Relaxed structures from a DFT study of the reaction Sb2(g) → Sb2* (adsorption of a growth species) on clean GaSb(110)

They can include metastable forms and reference structures, such as a clean host or a free molecule. Learned potentials proposed many of the starting structures, and made any amorphous part.

A slab (Ga30H12Sb32), relaxed in r2SCAN+rVV10 with the first 24 atoms held:
74
Lattice="12.9505 0 0 0 12.2098 0 0 0 25" pbc="T T F"
H 2.158 3.586 6
H 6.475 3.586 6
H 10.792 3.586 6
H 2.158 9.691 6
H 6.475 9.691 6
H 10.792 9.691 6
H 0 0.906 6.123
H 4.317 0.906 6.123
H 8.634 0.906 6.123
H 0 7.011 6.123
H 4.317 7.011 6.123
H 8.634 7.011 6.123
Ga 0 0 7.404
Ga 4.317 0 7.404
Ga 8.634 0 7.404
Sb 2.158 4.579 7.404
Sb 6.475 4.579 7.404
Sb 10.792 4.579 7.404
Ga 0 6.105 7.404
Ga 4.317 6.105 7.404
Ga 8.634 6.105 7.404
Sb 2.158 10.684 7.404
Sb 6.475 10.684 7.404
Sb 10.792 10.684 7.404
Ga 2.15 2.972 9.518
Ga 6.472 2.961 9.515
Ga 10.808 2.972 9.525
Ga 2.147 9.084 9.525
Ga 6.485 9.068 9.495
Ga 10.787 9.084 9.529
Sb 0.002 1.436 9.582
Sb 4.308 1.452 9.572
Sb 8.644 1.456 9.577
Sb 8.637 7.541 9.568
Sb 12.947 7.544 9.589
Sb 4.31 7.56 9.566
Sb 6.488 10.633 11.638
Sb 2.162 4.438 11.726
Sb 10.813 4.446 11.734
Sb 6.463 4.468 11.699
Ga 0.009 5.994 11.721
Ga 4.303 5.984 11.658
Ga 8.657 5.957 11.657
Sb 2.143 10.6 11.717
Sb 10.78 10.598 11.726
Ga 4.307 12.118 11.698
Ga 12.926 12.145 11.747
Ga 8.642 12.182 11.75
Ga 6.541 9.017 13.707
Sb 4.357 7.526 13.777
Sb 8.655 7.475 13.769
Sb 4.319 1.395 13.899
Sb 12.891 1.494 13.91
Sb 8.583 1.578 13.913
Sb 0.025 7.544 13.868
Ga 2.194 9.063 13.893
Ga 10.776 9.051 13.901
Ga 2.145 2.965 13.972
Ga 6.346 3.118 14.009
Ga 10.756 3.145 14.091
Ga 0.034 11.65 15.527
Ga 8.808 11.728 15.503
Ga 0.049 5.57 15.607
Ga 4.252 11.562 15.576
Ga 4.229 5.881 15.794
Ga 8.569 6.115 16.015
Sb 6.621 10.332 16.028
Sb 2.224 4.251 16.284
Sb 2.134 10.253 16.311
Sb 10.843 10.314 16.282
Sb 6.748 4.174 16.438
Sb 10.744 4.518 16.397
Sb 7.612 8.098 17.719
Sb 5.47 6.287 18.028

A slab (Ga30H12Sb32), relaxed in r2SCAN+rVV10 with the first 24 atoms held:
74
Lattice="12.9505 0 0 0 12.2098 0 0 0 25" pbc="T T F"
H 2.158 3.586 6
H 6.475 3.586 6
H 10.792 3.586 6
H 2.158 9.691 6
H 6.475 9.691 6
H 10.792 9.691 6
H 0 0.906 6.123
H 4.317 0.906 6.123
H 8.634 0.906 6.123
H 0 7.011 6.123
H 4.317 7.011 6.123
H 8.634 7.011 6.123
Ga 0 0 7.404
Ga 4.317 0 7.404
Ga 8.634 0 7.404
Sb 2.158 4.579 7.404
Sb 6.475 4.579 7.404
Sb 10.792 4.579 7.404
Ga 0 6.105 7.404
Ga 4.317 6.105 7.404
Ga 8.634 6.105 7.404
Sb 2.158 10.684 7.404
Sb 6.475 10.684 7.404
Sb 10.792 10.684 7.404
Ga 2.145 2.975 9.522
Ga 6.493 2.984 9.518
Ga 10.792 2.995 9.532
Ga 6.48 9.049 9.499
Ga 2.146 9.053 9.48
Ga 10.789 9.075 9.529
Sb 4.33 1.476 9.551
Sb 8.638 1.454 9.568
Sb 12.934 1.461 9.566
Sb 4.309 7.546 9.553
Sb 8.645 7.533 9.586
Sb 12.943 7.521 9.649
Ga 4.33 5.984 11.648
Sb 2.162 10.675 11.566
Ga 4.374 12.123 11.648
Sb 2.18 4.436 11.737
Sb 6.491 4.488 11.706
Ga 8.651 6.013 11.739
Sb 6.475 10.538 11.689
Sb 10.746 10.609 11.705
Ga 8.573 12.137 11.7
Ga 12.911 12.121 11.68
Sb 10.795 4.443 11.768
Ga 0.017 5.951 11.826
Ga 2.229 9.118 13.646
Sb 4.377 1.486 13.775
Sb 8.513 1.516 13.822
Sb 4.289 7.506 13.755
Sb 0.021 1.384 13.872
Sb 8.649 7.55 13.896
Ga 6.444 9.043 13.907
Ga 10.785 9.138 13.922
Ga 2.177 2.942 13.954
Ga 10.756 2.894 13.955
Ga 6.416 3.195 14.045
Sb 0.043 7.655 13.958
Ga 8.644 11.726 15.474
Ga 4.62 11.755 15.471
Ga 8.538 5.563 15.637
Ga 12.893 11.584 15.57
Ga 3.982 6.092 15.957
Sb 2.372 10.463 15.953
Ga 12.938 5.184 16.16
Sb 2.297 4.029 16.309
Sb 10.594 4.043 16.314
Sb 6.576 10.304 16.295
Sb 10.717 10.364 16.327
Sb 6.235 4.539 16.363
Sb 0.118 7.677 16.885
Sb 2.819 8.083 17.545

A slab (Ga30H12Sb32), relaxed in r2SCAN+rVV10 with the first 24 atoms held:
74
Lattice="12.9505 0 0 0 12.2098 0 0 0 25" pbc="T T F"
H 2.158 3.586 6
H 6.475 3.586 6
H 10.792 3.586 6
H 2.158 9.691 6
H 6.475 9.691 6
H 10.792 9.691 6
H 0 0.906 6.123
H 4.317 0.906 6.123
H 8.634 0.906 6.123
H 0 7.011 6.123
H 4.317 7.011 6.123
H 8.634 7.011 6.123
Ga 0 0 7.404
Ga 4.317 0 7.404
Ga 8.634 0 7.404
Sb 2.158 4.579 7.404
Sb 6.475 4.579 7.404
Sb 10.792 4.579 7.404
Ga 0 6.105 7.404
Ga 4.317 6.105 7.404
Ga 8.634 6.105 7.404
Sb 2.158 10.684 7.404
Sb 6.475 10.684 7.404
Sb 10.792 10.684 7.404
Ga 2.159 2.994 9.532
Ga 6.463 2.974 9.521
Ga 10.811 2.985 9.519
Ga 10.797 9.049 9.5
Ga 2.156 9.075 9.528
Ga 6.463 9.053 9.479
Sb 0.005 1.454 9.569
Sb 4.301 1.46 9.566
Sb 8.648 1.476 9.551
Sb 0.012 7.532 9.587
Sb 4.309 7.522 9.647
Sb 8.626 7.546 9.554
Ga 8.647 5.983 11.649
Sb 6.48 10.674 11.565
Ga 8.691 12.123 11.648
Sb 6.498 4.434 11.737
Sb 10.81 4.487 11.708
Ga 0.018 6.014 11.741
Sb 10.793 10.538 11.689
Sb 2.113 10.607 11.705
Ga 4.278 12.118 11.679
Ga 12.89 12.136 11.702
Sb 2.162 4.442 11.768
Ga 4.335 5.95 11.824
Ga 6.548 9.12 13.645
Sb 8.694 1.484 13.777
Sb 12.829 1.513 13.825
Sb 8.605 7.504 13.756
Sb 4.337 1.381 13.87
Sb 0.018 7.55 13.9
Ga 10.761 9.04 13.909
Ga 2.155 9.136 13.921
Ga 2.122 2.891 13.953
Ga 6.491 2.939 13.953
Ga 10.731 3.194 14.048
Sb 4.363 7.653 13.955
Ga 0.011 11.718 15.471
Ga 8.939 11.752 15.471
Ga 12.855 5.56 15.64
Ga 4.259 11.581 15.569
Ga 8.296 6.093 15.96
Sb 6.689 10.461 15.951
Ga 4.303 5.174 16.165
Sb 1.959 4.033 16.315
Sb 6.614 4.023 16.308
Sb 10.893 10.3 16.296
Sb 2.088 10.359 16.328
Sb 10.55 4.54 16.367
Sb 4.437 7.671 16.879
Sb 7.131 8.081 17.547

A slab (Ga30H12Sb32), relaxed in r2SCAN+rVV10 with the first 24 atoms held:
74
Lattice="12.9505 0 0 0 12.2098 0 0 0 25" pbc="T T F"
H 2.158 3.586 6
H 6.475 3.586 6
H 10.792 3.586 6
H 2.158 9.691 6
H 6.475 9.691 6
H 10.792 9.691 6
H 0 0.906 6.123
H 4.317 0.906 6.123
H 8.634 0.906 6.123
H 0 7.011 6.123
H 4.317 7.011 6.123
H 8.634 7.011 6.123
Ga 0 0 7.404
Ga 4.317 0 7.404
Ga 8.634 0 7.404
Sb 2.158 4.579 7.404
Sb 6.475 4.579 7.404
Sb 10.792 4.579 7.404
Ga 0 6.105 7.404
Ga 4.317 6.105 7.404
Ga 8.634 6.105 7.404
Sb 2.158 10.684 7.404
Sb 6.475 10.684 7.404
Sb 10.792 10.684 7.404
Ga 2.177 2.985 9.519
Ga 6.476 2.994 9.531
Ga 10.779 2.974 9.52
Ga 2.164 9.049 9.5
Ga 6.472 9.075 9.529
Ga 10.78 9.053 9.48
Sb 0.014 1.476 9.552
Sb 4.321 1.454 9.568
Sb 8.619 1.459 9.567
Sb 4.328 7.532 9.586
Sb 8.626 7.521 9.648
Sb 12.943 7.546 9.554
Ga 0.012 5.985 11.649
Sb 10.796 10.674 11.567
Ga 0.058 12.122 11.649
Sb 10.814 4.435 11.736
Sb 2.175 4.488 11.707
Ga 4.335 6.014 11.74
Sb 2.159 10.538 11.689
Sb 6.431 10.607 11.706
Ga 4.257 12.136 11.701
Ga 8.595 12.119 11.681
Sb 6.478 4.441 11.768
Ga 8.65 5.948 11.826
Ga 10.863 9.118 13.648
Sb 0.062 1.484 13.778
Sb 4.196 1.515 13.823
Sb 12.924 7.507 13.756
Sb 8.654 1.381 13.873
Sb 4.334 7.551 13.898
Ga 2.128 9.044 13.908
Ga 6.471 9.137 13.923
Ga 6.439 2.89 13.952
Ga 10.811 2.939 13.952
Ga 2.099 3.196 14.047
Sb 8.678 7.652 13.959
Ga 4.329 11.724 15.473
Ga 0.3 11.752 15.473
Ga 4.219 5.562 15.637
Ga 8.575 11.58 15.573
Ga 12.614 6.095 15.958
Sb 11.004 10.459 15.957
Ga 8.616 5.192 16.154
Sb 6.278 4.042 16.309
Sb 10.924 4.034 16.304
Sb 2.26 10.305 16.293
Sb 6.398 10.36 16.329
Sb 1.916 4.54 16.365
Sb 8.751 7.682 16.889
Sb 11.451 8.08 17.551

A slab (Ga30H12Sb32), relaxed in r2SCAN+rVV10 with the first 24 atoms held:
74
Lattice="12.9505 0 0 0 12.2098 0 0 0 25" pbc="T T F"
H 2.158 3.586 6
H 6.475 3.586 6
H 10.792 3.586 6
H 2.158 9.691 6
H 6.475 9.691 6
H 10.792 9.691 6
H 0 0.906 6.123
H 4.317 0.906 6.123
H 8.634 0.906 6.123
H 0 7.011 6.123
H 4.317 7.011 6.123
H 8.634 7.011 6.123
Ga 0 0 7.404
Ga 4.317 0 7.404
Ga 8.634 0 7.404
Sb 2.158 4.579 7.404
Sb 6.475 4.579 7.404
Sb 10.792 4.579 7.404
Ga 0 6.105 7.404
Ga 4.317 6.105 7.404
Ga 8.634 6.105 7.404
Sb 2.158 10.684 7.404
Sb 6.475 10.684 7.404
Sb 10.792 10.684 7.404
Ga 2.172 2.968 9.482
Ga 6.473 2.971 9.502
Ga 10.787 2.986 9.534
Ga 2.157 9.062 9.519
Ga 6.471 9.067 9.522
Ga 10.791 9.06 9.499
Sb 4.32 1.432 9.573
Sb 8.638 1.439 9.586
Sb 0.001 1.458 9.577
Sb 4.319 7.539 9.616
Sb 8.63 7.55 9.574
Sb 12.944 7.551 9.57
Sb 2.16 4.556 11.602
Ga 4.308 12.018 11.638
Sb 6.469 4.508 11.671
Sb 10.779 4.527 11.724
Ga 8.611 6.063 11.747
Ga 12.946 6.059 11.734
Sb 2.132 10.533 11.726
Sb 6.488 10.542 11.73
Sb 10.826 10.529 11.693
Ga 8.667 12.048 11.678
Ga 12.942 12.091 11.678
Ga 4.33 6.084 11.844
Ga 6.442 2.738 13.637
Ga 2.139 2.882 13.593
Sb 4.245 1.343 13.726
Sb 8.667 1.373 13.815
Sb 12.906 1.42 13.824
Ga 10.769 2.987 13.892
Sb 0.079 7.548 13.945
Sb 8.609 7.701 13.874
Sb 4.326 7.642 14.05
Ga 10.848 9.109 13.963
Ga 2.197 9.235 14.086
Ga 6.412 9.305 14.124
Ga 8.853 5.689 15.491
Sb 6.549 4.444 15.617
Ga 12.865 5.47 15.575
Ga 8.564 11.685 15.622
Ga 12.914 11.688 15.597
Sb 2.255 4.248 15.824
Ga 4.351 5.832 15.982
Ga 4.149 0.206 16.084
Sb 10.762 4.159 16.342
Sb 10.751 10.384 16.306
Sb 2.179 10.579 16.389
Sb 6.284 10.71 16.43
Sb 3.325 2.354 17.739
Sb 5.3 4.417 18.175

A slab (Ga30H12Sb32), relaxed in r2SCAN+rVV10 with the first 24 atoms held:
74
Lattice="12.9505 0 0 0 12.2098 0 0 0 25" pbc="T T F"
H 2.158 3.586 6
H 6.475 3.586 6
H 10.792 3.586 6
H 2.158 9.691 6
H 6.475 9.691 6
H 10.792 9.691 6
H 0 0.906 6.123
H 4.317 0.906 6.123
H 8.634 0.906 6.123
H 0 7.011 6.123
H 4.317 7.011 6.123
H 8.634 7.011 6.123
Ga 0 0 7.404
Ga 4.317 0 7.404
Ga 8.634 0 7.404
Sb 2.158 4.579 7.404
Sb 6.475 4.579 7.404
Sb 10.792 4.579 7.404
Ga 0 6.105 7.404
Ga 4.317 6.105 7.404
Ga 8.634 6.105 7.404
Sb 2.158 10.684 7.404
Sb 6.475 10.684 7.404
Sb 10.792 10.684 7.404
Ga 2.145 2.968 9.482
Ga 6.48 2.986 9.534
Ga 10.794 2.971 9.502
Ga 2.16 9.062 9.519
Ga 6.476 9.06 9.499
Ga 10.796 9.066 9.522
Sb 8.629 1.439 9.586
Sb 12.948 1.432 9.573
Sb 4.315 1.458 9.577
Sb 8.638 7.549 9.575
Sb 12.948 7.539 9.615
Sb 4.323 7.551 9.57
Sb 2.156 4.556 11.601
Ga 0.008 12.018 11.639
Sb 6.488 4.527 11.724
Sb 10.798 4.508 11.672
Ga 4.321 6.059 11.733
Ga 8.655 6.063 11.748
Sb 2.184 10.532 11.726
Sb 6.441 10.528 11.693
Sb 10.779 10.542 11.73
Ga 8.6 12.047 11.678
Ga 4.324 12.092 11.679
Ga 12.937 6.084 11.844
Ga 10.827 2.737 13.637
Ga 2.178 2.882 13.592
Sb 0.073 1.343 13.726
Sb 4.362 1.42 13.824
Sb 8.601 1.372 13.815
Ga 6.5 2.987 13.891
Sb 4.238 7.548 13.945
Sb 8.658 7.701 13.875
Sb 12.941 7.641 14.049
Ga 6.419 9.109 13.963
Ga 2.119 9.234 14.086
Ga 10.856 9.305 14.124
Ga 8.412 5.688 15.491
Sb 10.714 4.44 15.619
Ga 4.4 5.471 15.576
Ga 4.353 11.688 15.598
Ga 8.703 11.684 15.622
Sb 2.06 4.248 15.823
Ga 12.911 5.829 15.98
Ga 0.169 0.207 16.085
Sb 6.503 4.159 16.343
Sb 6.516 10.383 16.307
Sb 2.138 10.579 16.389
Sb 10.984 10.71 16.43
Sb 0.994 2.355 17.74
Sb 11.968 4.418 18.174

A slab (Ga30H12Sb32), relaxed in r2SCAN+rVV10 with the first 24 atoms held:
74
Lattice="12.9505 0 0 0 12.2098 0 0 0 25" pbc="T T F"
H 2.158 3.586 6
H 6.475 3.586 6
H 10.792 3.586 6
H 2.158 9.691 6
H 6.475 9.691 6
H 10.792 9.691 6
H 0 0.906 6.123
H 4.317 0.906 6.123
H 8.634 0.906 6.123
H 0 7.011 6.123
H 4.317 7.011 6.123
H 8.634 7.011 6.123
Ga 0 0 7.404
Ga 4.317 0 7.404
Ga 8.634 0 7.404
Sb 2.158 4.579 7.404
Sb 6.475 4.579 7.404
Sb 10.792 4.579 7.404
Ga 0 6.105 7.404
Ga 4.317 6.105 7.404
Ga 8.634 6.105 7.404
Sb 2.158 10.684 7.404
Sb 6.475 10.684 7.404
Sb 10.792 10.684 7.404
Ga 2.152 2.98 9.532
Ga 6.475 2.95 9.479
Ga 10.797 2.98 9.531
Ga 2.146 9.071 9.514
Ga 6.475 9.077 9.522
Ga 10.806 9.071 9.513
Sb 0 1.447 9.58
Sb 4.305 1.442 9.576
Sb 8.644 1.442 9.576
Sb 0 7.533 9.585
Sb 4.312 7.555 9.576
Sb 8.638 7.555 9.576
Sb 6.475 4.544 11.602
Sb 2.154 4.479 11.735
Sb 10.796 4.479 11.734
Ga 0 6.022 11.743
Ga 4.28 6.041 11.726
Ga 8.67 6.04 11.724
Sb 2.121 10.553 11.716
Sb 6.475 10.577 11.719
Sb 10.829 10.552 11.716
Ga 0 12.148 11.736
Ga 4.281 12.065 11.674
Ga 8.67 12.063 11.671
Ga 6.481 2.666 13.416
Sb 4.222 1.411 13.827
Sb 8.734 1.405 13.825
Sb 0.001 1.507 13.892
Sb 4.324 7.533 13.89
Sb 8.622 7.532 13.889
Sb 12.949 7.54 13.914
Ga 2.168 9.079 13.948
Ga 6.474 9.085 13.932
Ga 10.779 9.079 13.949
Ga 2.147 3.097 14.027
Ga 10.803 3.095 14.024
Ga 4.323 11.645 15.544
Ga 8.63 11.643 15.546
Ga 0 11.678 15.532
Ga 12.942 5.557 15.661
Sb 6.458 3.994 15.823
Ga 4.353 5.747 15.856
Ga 8.589 5.744 15.856
Sb 2.152 10.378 16.29
Sb 6.475 10.362 16.296
Sb 10.8 10.376 16.291
Sb 2.193 4.284 16.423
Sb 10.745 4.273 16.424
Sb 6.476 6.254 17.609
Sb 6.467 3.568 18.53

A slab (Ga30H12Sb32), relaxed in r2SCAN+rVV10 with the first 24 atoms held:
74
Lattice="12.9505 0 0 0 12.2098 0 0 0 25" pbc="T T F"
H 2.158 3.586 6
H 6.475 3.586 6
H 10.792 3.586 6
H 2.158 9.691 6
H 6.475 9.691 6
H 10.792 9.691 6
H 0 0.906 6.123
H 4.317 0.906 6.123
H 8.634 0.906 6.123
H 0 7.011 6.123
H 4.317 7.011 6.123
H 8.634 7.011 6.123
Ga 0 0 7.404
Ga 4.317 0 7.404
Ga 8.634 0 7.404
Sb 2.158 4.579 7.404
Sb 6.475 4.579 7.404
Sb 10.792 4.579 7.404
Ga 0 6.105 7.404
Ga 4.317 6.105 7.404
Ga 8.634 6.105 7.404
Sb 2.158 10.684 7.404
Sb 6.475 10.684 7.404
Sb 10.792 10.684 7.404
Ga 2.163 2.978 9.518
Ga 6.475 2.978 9.523
Ga 10.786 2.978 9.518
Ga 2.159 9.066 9.512
Ga 6.468 9.074 9.52
Ga 10.8 9.066 9.513
Sb 4.318 1.45 9.575
Sb 8.633 1.449 9.574
Sb 12.949 1.469 9.56
Sb 0.001 7.539 9.578
Sb 4.32 7.536 9.586
Sb 8.63 7.547 9.578
Sb 2.16 4.473 11.71
Sb 6.47 4.455 11.738
Sb 10.791 4.47 11.72
Ga 0.002 6.006 11.715
Ga 4.311 6.008 11.733
Ga 8.629 5.998 11.706
Sb 2.13 10.604 11.676
Sb 6.476 10.591 11.706
Sb 10.828 10.592 11.684
Ga 4.302 12.106 11.693
Ga 8.656 12.088 11.68
Ga 0.003 12.165 11.694
Sb 4.257 7.596 13.825
Sb 8.642 7.643 13.79
Sb 4.259 1.417 13.861
Sb 8.694 1.372 13.859
Sb 0.031 1.477 13.871
Ga 6.498 2.791 13.854
Ga 10.803 2.994 13.948
Sb 0.005 7.555 13.862
Ga 2.136 9.146 13.891
Ga 6.416 9.109 13.922
Ga 10.825 9.131 13.907
Ga 2.165 3.075 13.98
Ga 8.789 5.67 15.459
Ga 4.289 11.629 15.55
Ga -0.001 11.67 15.539
Ga 0.045 5.564 15.574
Ga 8.636 11.593 15.56
Sb 6.419 4.58 15.793
Ga 4.228 6.095 15.968
Sb 2.235 4.343 16.317
Sb 10.812 4.275 16.307
Sb 2.132 10.338 16.29
Sb 6.447 10.332 16.304
Sb 10.816 10.335 16.295
Sb 4.912 6.941 18.395
Sb 6.513 4.816 18.622
